First-principles data

ordered Sn0.5Ge0.5PO4 (C2/m), p-type conduction by HSE06 + spin-orbit coupling -> absolute Seebeck coefficient S(T = 300 K) at doping level N = 1e+18 cm⁻³ 695 uV/K, absolute Seebeck coefficient S(T = 300 K) at doping level N = 1e+19 cm⁻³ 497 uV/K, absolute Seebeck coefficient S(T = 300 K) at doping level N = 1e+20 cm⁻³ 301 uV/K, absolute Seebeck coefficient S(T = 300 K) at doping level N = 1e+21 cm⁻³ 121 uV/K